Calculations on Nd5ThSb6 [C2/m] with phonons alone in r2SCAN, at 300 K yield an electronic mean free path ℓ at T = 300 K calculated with r²SCAN of 17.0 nm.

With r²SCAN, we obtain for the (311) surface of Tl₂PbO₄ [Fd3̄m, #227] (remark: perhaps lowered by a distortion) a surface energy σ of 0.55 J m⁻².